Simulation summary

[r²SCAN+U] CoRuF6(0001) surface (R-3), outermost layer a half layer of Co, subsurface 3 F: surface energy per unit area = 0.56 J m-2
[DFT (r2SCAN)] LaYV2O8(110) surface (I-4m2), outermost layer 2 O, subsurface LaV, from the bulk band edges: IP = 7.50 eV
[r²SCAN+rVV10 with HSE06 band edges] barium hexafluoroantimonate (BaSb2F12) (P-1), vacancy on the F sublattice, site 2i at 0.46 0.78 0.09 (remark: further charges may be stable): number of unpaired spins in charge state +1 = 0.00, number of unpaired spins in charge state 0 = 1, number of unpaired spins in charge state -1 = 0.00
[DFT (r2SCAN)] Bi2NiCoO6(010) surface (P2_1/c), outermost layer O, subsurface O and Bi: surface energy per unit area = 0.83 J m-2
[DFT (r2SCAN)] Cu2CdSnSe2S2(100) surface (Fmm2), outermost layer CdSnS2, subsurface Cu2Se2, from the bulk band edges: electron affinity (EA) = 4.92 eV
[DFT (r2SCAN)] TaSi2 (I4/mmm), (101) surface, ending in Si over Ta: surface energy per unit area = 2.18 J m-2
[r²SCAN with HSE06 band edges] X2-Y2SiO5 (C2/c), Si vacancy: triple donor level (+2/+3) above Ev = 0.51 eV, triple donor level (+2/+3) below Ec = 6.00 eV, double donor level (+1/+2) above Ev = 1.29 eV, double donor level (+1/+2) below Ec = 5.22 eV, donor level (0/+1) above Ev = 2.26 eV, donor level (0/+1) below Ec = 4.25 eV
[r²SCAN+rVV10] Sn0.244Ca0.756Te (Fm-3m), random alloy: mean nearest-neighbor Sn–Te bond distance = 3.19 Å, mean nearest-neighbor Ca–Te bond distance = 3.18 Å